Simulation summary

hybrid DFT (HSE06) run on MgB2S4 (I4/m) finished: V/N = 17.4 A^3/atom
PET-OMat-S (machine-learned potential) run on ZrWTi2Si4 (Pmmm) finished: V/N = 15.5 A^3/atom
r²SCAN+D3(BJ) run on ZrSn2PtSe8 (P2/m, No. 10), external pressure of 2 GPa finished: V/N = 24.0 A^3/atom
DFT-PBEsol run on Sr2In6Cd (P-3m1, No. 164) finished: V/N = 27.1 A^3/atom